formula, system, method, Al–Br distance (bond formed in the reaction) [Å], bond order (Mayer) of the Al–Br bond formed on going from reactants to products
product complex for the gas-phase ligand-exchange reaction BBr2CH3 + Al(CH3)3 → BBr(CH3)2 + Al(CH3)2Br, spin multiplicity 1, ωB97X-D3(BJ), 2.44, 0.64